{"compound": "elementary step Al(C2H5)F2* + * → Al(C2H5)F* + F* on NiAl(100) with Al termination", "method": "optB88-vdW//rev-vdW-DF2", "remark": "this method puts whole depositions too far uphill", "reaction energy (each species adsorbed separately) [eV]": 0.09}
{"compound": "AlH(CH3)* dissociation into AlH* and CH3* on the Al/Ru-terminated RuAl(110) surface", "method": "optB88-vdW//rev-vdW-DF2", "remark": "this method puts whole depositions too far uphill", "reaction energy (each species adsorbed separately) [eV]": 0.77}